Simulation summary

GeSeSnTe in R3m, #160 by HSE06 -> calculated widest gap in the density of states around E_F 0.733 eV, calculated gap between the highest occupied and lowest unoccupied levels 0.733 eV
InGaSc2N4 in P3m1, Si substituting for Ga, 1 in 4 by PBE -> calculated widest gap in the density of states around E_F 1.533 eV, calculated gap between the highest occupied and lowest unoccupied levels 0.000 eV
Al₂As₂InP in Imm2, #44, neutral aluminum on the arsenic site (next to 4 Al), 30 atoms/cell by RPBE+D3 -> calculated widest gap in the density of states around E_F 0.731 eV, calculated gap between the highest occupied and lowest unoccupied levels 0.000 eV
Ba₃S₂Se in P6̄m2, #187, lanthanum on the barium site (next to 3 S and 3 Se), 8.33% La-doped by PBEsol+D3(BJ) -> calculated widest gap in the density of states around E_F 1.868 eV, calculated gap between the highest occupied and lowest unoccupied levels 0.000 eV